DFT results

Q: What does MS2 give for TaLaSn₂O₆ (R-3, rhombohedral) (remark: doubtful: it includes the strain energy of another functional's geometry)?
A: The formation energy is -2.3 eV/atom.

Q: What does PBEsol give for Al₅Ga₃N₇As (P3m1, trigonal)?
A: The formation energy is -1.0 eV/atom.

Task: estimate the SevenNet-0 (machine-learned potential) result for LiBaSeF (P4/nmm, tetragonal).
Answer: formation energy -2.4 eV/atom

Q: What does HSE06 give for CrMo₂Nb₃C₂N₄ (Cm, monoclinic)?
A: The formation energy is -0.4 eV/atom.

Task: estimate the optPBE-vdW result for NiCu₂Co₂ (P-1, triclinic) (P-1 order with 61% unlike pairs) (remark: doubtful: it includes the strain energy of another functional's geometry).
Answer: formation energy 0.1 eV/atom

Task: estimate the rVV10 result for Ge₂H₆O₂Se (Cmcm, orthorhombic).
Answer: formation energy 0.0 eV/atom

Task: estimate the r²SCAN result for C₁₂H₈Br₂CuN₄ (P-1, triclinic) (remark: doubtful: it includes the strain energy of another functional's geometry).
Answer: formation energy 0.0 eV/atom

Q: What does revTPSS give for SnSTe (I2₁2₁2₁, orthorhombic) (remark: doubtful: it includes the strain energy of another functional's geometry)?
A: The formation energy is -0.2 eV/atom.

Task: estimate the rVV10 result for C₁₂H₄I₄O₂S₄ (P-1, triclinic).
Answer: formation energy 0.0 eV/atom

Task: estimate the MS-B86bl result for Al₅Mn₂Hf (I4/mmm, tetragonal) (remark: doubtful: it includes the strain energy of another functional's geometry).
Answer: formation energy -0.4 eV/atom

Q: What does LDA give for PbCuF₆ (P3, trigonal) (remark: doubtful: it includes the strain energy of another functional's geometry)?
A: The formation energy is -2.0 eV/atom.

Q: What does PBEsol give for Hg8SeTe7 (Fmm2)?
A: The formation energy is -0.1 eV/atom.

Task: estimate the PBEsol result for Al₃GaNi₄La₂ (P-4m2, tetragonal).
Answer: formation energy -0.5 eV/atom

Task: estimate the SevenNet-0 (machine-learned potential) result for RhMgF₆ (P-3, trigonal).
Answer: formation energy -2.1 eV/atom

Q: What does HSE06 give for AlGa3Sn4Te4 (Pm) (remark: doubtful: it includes the strain energy of another functional's geometry)?
A: The formation energy is -0.2 eV/atom.

Q: What does PBEsol give for In₂Cu₉Ge (I4/mmm, tetragonal) (I4/mmm order with 56% unlike pairs)?
A: The formation energy is 0.0 eV/atom.

Task: estimate the WC result for Mn₁₂Si₅ (R32, rhombohedral) (remark: doubtful: it includes the strain energy of another functional's geometry).
Answer: formation energy -0.1 eV/atom

Task: estimate the PBEsol result for PbNa₂I₄ (Imma, orthorhombic) (Imma order with 62% unlike pairs).
Answer: formation energy -1.1 eV/atom

Task: estimate the PET-MAD-S 1.6 (machine-learned potential) result for Al₃Ru₄Nb (I4₁/amd, tetragonal).
Answer: formation energy -0.7 eV/atom

Task: estimate the PBEsol result for La2PdPtIn2N2 (P21/m).
Answer: formation energy -0.8 eV/atom

Task: estimate the PBEsol result for In₃Al₃P₂As₃Sb (Pmm2, orthorhombic).
Answer: formation energy -0.3 eV/atom

Q: What does rev-vdW-DF2 give for Pb₂Au₂ScY (P3m1, trigonal)?
A: The formation energy is -0.6 eV/atom.

Q: What does MACE-MPA-0 (machine-learned potential) give for Bi₄Hg₃La₃ (I-43d, cubic)?
A: The formation energy is -0.6 eV/atom.

Task: estimate the PBEsol result for CrCo7 (P-6m2) (remark: doubtful).
Answer: formation energy 0.0 eV/atom

Q: What does RPA@r2SCAN give for VLi₃O₄ (I-42m, tetragonal)?
A: The formation energy is -2.5 eV/atom.

Task: estimate the SevenNet-0 (machine-learned potential) result for RbLi2InF6 (R-3).
Answer: formation energy -2.7 eV/atom

Task: estimate the PBEsol result for InPd₆Mg (P4/mmm, tetragonal).
Answer: formation energy -0.4 eV/atom

Task: estimate the mBEEF result for Ni₃Ti₅ (Im-3m, cubic).
Answer: formation energy -0.2 eV/atom

Q: What does SCAN give for ZnHgCaSi₂ (I-4m2, tetragonal) (remark: doubtful: it includes the strain energy of another functional's geometry)?
A: The formation energy is -0.2 eV/atom.

Task: estimate the revTPSS result for Mg2Au3Ag4 (C2/m) (remark: doubtful: it includes the strain energy of another functional's geometry).
Answer: formation energy -0.3 eV/atom

Q: What does r²SCAN give for RhPd₃La₄ (P-1, triclinic) (P1 order with 25% unlike pairs)?
A: The formation energy is -0.8 eV/atom.

Task: estimate the r²SCAN result for SnPd₃SSe₄ (P3m1, trigonal) (remark: doubtful: it includes the strain energy of another functional's geometry).
Answer: formation energy -0.3 eV/atom